Calculated properties

Within GGA-PBEsol, orthorhombic tridymite (SiO2) (C2221) is found to have a min. optical phonon freq. at Γ (imag. as negative) of 44.92 cm-1 and an average electronic part of the relative permittivity of 2.215. In experiments on SiO2 (amorphous), the electronic permittivity is 2.15 (high-frequency dielectric constant). Within PET-OMAD-S (machine-learned potential), cubic ZrO2 (Fm-3m) is found to have a min. optical phonon freq. at Γ (imag. as negative) of 241.6 cm-1. In2ScN3 (P3m1) was studied in GGA-PBEsol, where its min. optical phonon freq. at Γ (imag. as negative) equals 70.29 cm-1. Within MACE-MPA-0 (machine-learned potential), GeCSi2O8 (C2) is found to have a min. optical phonon freq. at Γ (imag. as negative) of 67.24 cm-1.